DFT results

r²SCAN gives a (10-11)-oriented surface of rhombohedral Na3Se7Zr4 [R3] (remark: perhaps lowered by a distortion) a surface energy per unit area of 0.36 J m⁻².
r²SCAN gives the (331) surface of Ba2Pd [Fd-3m] a surface energy per unit area of 0.43 J m⁻².
r²SCAN+rVV10 predicts that a (0 2 1)-oriented surface of orthorhombic InK5Se4 [Pbca] has a surface energy per unit area of 0.32 J m⁻².
r²SCAN+rVV10 predicts that a (1 1 -1)-oriented surface of monoclinic NTe3Y3 [P2_1/c] has a surface energy per unit area of 0.74 J m⁻².
r²SCAN+U gives the (01-11) surface of CaNb2O6 [P-3] a surface energy per unit area of 0.67 J m⁻².
r²SCAN predicts that the (321) surface of Th3As4 [I-43d] has a surface energy per unit area of 1.16 J m⁻².
r²SCAN+rVV10 predicts that a (0 1 1)-oriented surface of orthorhombic GeHg2Se4 [Fddd] (remark: perhaps lowered by a distortion) has a surface energy per unit area of 0.23 J m⁻².
r²SCAN predicts that the (11-20) surface of SrCo2Al9 [P6/mmm] (no spin) has a surface energy per unit area of 1.53 J m⁻².
r²SCAN predicts that the (311) surface of Fe3Ni [Fm-3m] has a surface energy per unit area of 2.62 J m⁻².
r²SCAN gives a (2 1 0)-oriented surface of cubic Fe2GaMn [Fm-3m] a surface energy per unit area of 1.76 J m⁻².
r²SCAN predicts that a (2 1 0)-oriented surface of fluorite titanium(IV) oxide (remark: perhaps lowered by a distortion) has a surface energy per unit area of 0.43 J m⁻². Experiment gives TiO2 (rutile, P42/mnm) a mean surface energy of 2.2 J/m² (surface enthalpy).
r²SCAN gives a (1 1 -1)-oriented surface of monoclinic cesium stannate [C2/m] a surface energy per unit area of 0.22 J m⁻².
r²SCAN predicts that the (10-10) surface of Na2HfF6 [P-3m1] (remark: perhaps lowered by a distortion) has a surface energy per unit area of 0.14 J m⁻².
r²SCAN+rVV10 predicts that a (0 1 2)-oriented surface of orthorhombic CdCs2GeSe4 [Pca2_1] has a surface energy per unit area of 0.34 J m⁻².
r²SCAN gives a (1 1 0)-oriented surface of tetragonal BC2Sc2 [I4/mmm] a surface energy per unit area of 1.30 J m⁻².
r²SCAN gives the (001) surface of Rb3Zn4As4Br [P4/mmm] a surface energy per unit area of 0.31 J m⁻².
r²SCAN+rVV10 predicts that the (11-20) surface of Cd6InSb4I3 [R3] has a surface energy per unit area of 0.35 J m⁻².
r²SCAN gives a (1 0 0)-oriented surface of tetragonal Be5CdSe6 [P-4m2] a surface energy per unit area of 0.48 J m⁻².
r²SCAN predicts that a (0 0 1)-oriented surface of monoclinic Li2MgNb4O8 [P2/m] (remark: may be polar) has a surface energy per unit area of 2.00 J m⁻².
PBEsol predicts that a (1 1 1)-oriented surface of cubic Al2OY6 [Fm-3m] has a surface energy per unit area of 1.13 J m⁻².
r²SCAN gives the (100) surface of Ta2NbRu3 [Pmma] a surface energy per unit area of 2.24 J m⁻².
r²SCAN gives the (110) surface of CdTi2O5 [Cmcm] a surface energy per unit area of 0.84 J m⁻².
r²SCAN+rVV10 predicts that a (4 1 1)-oriented surface of monoclinic Cr3FeO12Tb4 [P2_1/c] has a surface energy per unit area of 1.87 J m⁻².
r²SCAN+U gives a (1 0 -1)-oriented surface of monoclinic AlCdF7Mn [P2_1/m] a surface energy per unit area of 0.59 J m⁻².
r²SCAN predicts that a (0001)-oriented surface of hexagonal Cd2Sc [P6_222] has a surface energy per unit area of 0.61 J m⁻².
r²SCAN gives the (012) surface of Al2Zr5O13 [P2/m] (remark: perhaps lowered by a distortion) a surface energy per unit area of 0.75 J m⁻².
r²SCAN gives the (101) surface of HfSnO4 [P21/c] a surface energy per unit area of 1.56 J m⁻².
r²SCAN predicts that a (2 1 0)-oriented surface of cubic perovskite barium ruthenium trioxide has a surface energy per unit area of 1.24 J m⁻².
r²SCAN+rVV10 gives a (1 1 0)-oriented surface of triclinic MgO8Ru2 [P1] (remark: perhaps lowered by a distortion) a surface energy per unit area of 0.23 J m⁻².
r²SCAN predicts that a (1 1 0)-oriented surface of tetragonal barium orthotellurate [I4/m] has a surface energy per unit area of 0.99 J m⁻².
r²SCAN predicts that a (1 0 0)-oriented surface of tetragonal pentaniobium trisilicide [I4/mcm] has a surface energy per unit area of 2.66 J m⁻².
PBEsol predicts that a (1 0 7)-oriented surface of tetragonal Al2IrRe2 [I4/mmm] has a surface energy per unit area of 2.88 J m⁻².